crystal & symmetry & case & method & remark & result \\
\hline
PbSnS$_2$ & No. 38 & (001) in-plane biaxial strain of -1% & HSE06 hybrid DFT & - & conduction-band effective mass 0.21 m_e \\
PbSi5 & Fmm2 & -2% uniaxial strain along [100] & r2SCAN meta-GGA & - & lattice parameter a 3.898 Å; lattice parameter b 9.671 Å; cell length c 30.43 Å; volumetric mass density 4.025 g/cm3; avg. NN distance r$_{NN}$ 2.396 Å; shortest bond length from Si to its first coordination sphere 2.340 Å \\
Mg2SnSiN4 & I-42m & at 3 GPa & DFT (PBEsol) & - & conduction-band effective mass 0.24 m_e \\
Ru$_2$CoNiAl$_4$ & No. 123 & - & r2SCAN meta-GGA & - & spectral reflectance at 589 nm 47.24 %; index of refraction at 589 nm 2.183; Im(ñ) at 589 nm 2.534; index of refraction at 193 nm 2.296; Im(ñ) at 193 nm 1.673 \\
sodium oxide & No. 227 & (111) in-plane biaxial strain of +2% & DFT-LDA & - & elastic strain energy 2.162 meV/atom; average in-plane stress (tensile positive) 0.450 GPa \\
tetragonal Co3AuN & P-4m2, No. 115 & - & SevenNet-0 (machine-learned potential) & not the ground state & cell volume per atom 11.1 Å^3/atom \\
HfTiFe$_3$Sb$_2$ & No. 160 & - & HSE06 hybrid DFT & doubtful: two programs disagree under PBEsol & Im(ñ) at 589 nm 0.653 \\
V$_2$CTe & No. 194 & - & RPA@r²SCAN & - & ΔE$_f$ -0.33 eV per atom \\
LuScCu$_2$O$_2$Se$_2$ & No. 99 & -1.5% [110] uniaxial strain & r2SCAN meta-GGA & doubtful & hole effective mass (harmonic mean over directions) 0.623 m_e \\
LuAuO$_2$ & No. 166 & - & vdW-DF-C09 & - & single-crystal elastic constant C13 106.3 GPa; single-crystal elastic constant C33 313.2 GPa; single-crystal elastic constant C44 4.76 GPa; Voigt-Reuss-Hill Poisson ratio ν$_{VRH}$ 0.410 \\
Si$_3$Ge$_4$ & No. 12 & - & sX-LDA & - & theoretical band gap 0.74 eV \\
B2 rhodium aluminide & - & ε$_{biax}$ = +1.5% in the (001) plane, all other strains zero & AM05 & - & near-Fermi-level density of states (DOS, window half-width ≈ 0.2 eV) 0.335 states/eV per atom; average Fermi velocity 4.991 10⁵ m/s; elastic strain energy 8.586 meV/atom; average in-plane stress (tensile positive) 6.890 GPa \\
Fe$_4$Se$_5$ & No. 63 & - & HSE06 hybrid DFT & not the ground state; doubtful: the result may owe much to the strain of another method's geometry & largest on-site spin moment 3.172 μ_B \\
Ni$_3$Cu & No. 59 & - & HISS & - & near-Fermi-level density of states (DOS, window half-width ≈ 0.2 eV) 0.220 states/eV per atom; degree of spin polarisation around E$_F$ 10.66 %; largest on-site spin moment 0.989 μ_B \\
ScGaAlN3 & P3m1 & - & r²SCAN+rVV10 & - & hole effective mass (harmonic mean over directions) 0.686 m_e \\
FeGe$_2$SeTe$_2$ & No. 12 & - & MACE-MPA-0 (machine-learned potential) & - & ΔE$_f$ 0.00 eV per atom \\